## Ce3ScO4Br4 in Amm2
r²SCAN+rVV10 shifted to the HSE06 gap results
refractive index along the a axis at 589 nm: 2.01
refractive index along the b axis at 589 nm: 2.02
refractive index along the c axis at 589 nm: 1.94

## Rb2TlInO4 in P2/m, #10
r²SCAN shifted to the HSE06 gap results
refractive index along c* at a wavelength of 589 nm: 2.01
refractive index along the b axis at 589 nm: 2.13
refractive index along the a axis at 589 nm: 2.14

## Cu2O(SO4) in Pnnm
r²SCAN shifted to the HSE06 gap results
refractive index along the a axis at 589 nm: 2.21
refractive index along the b axis at 589 nm: 1.79
refractive index along the c axis at 589 nm: 1.92
experiment: Cu2O(SO4) (dolerophanite): refractive index = 1.82 (at 589 nm, single value listed)

## Tl2Fe(SeO3)2 in C2/m, #12
r²SCAN+U+rVV10 shifted to the HSE06 gap results
principal index of refraction at λ = 589 nm with vibration direction 7° from c: 2.23
refractive index n for 589 nm light polarised nearly normal to the b–c plane: 2.36
refractive index along the b axis at 589 nm: 2.43

## AgZnF6 in R-3
r²SCAN shifted to the HSE06 gap results
n(E ⊥ c) at 589 nm: 2.41
refractive index along the c axis at 589 nm: 2.64

## Na3BiO4 in P2/c
r²SCAN shifted to the HSE06 gap results
589 nm refractive index along an indicatrix axis inclined at 9° to a: 1.94
refractive index along the b axis at 589 nm: 2.02
index of refraction at 589 nm almost perpendicular to the ab-plane: 2.04

## Zr3Ni4Bi2Sb2 in I-42m, #121
r²SCAN shifted to the HSE06 gap results
n(E ⊥ c) at 589 nm: 5.15
refractive index along the c axis at 589 nm: 4.47

## CuFeBr4 in I-4
r²SCAN+U+rVV10 shifted to the HSE06 gap results
n(E ⊥ c) at 589 nm: 3.00
refractive index along the c axis at 589 nm: 3.59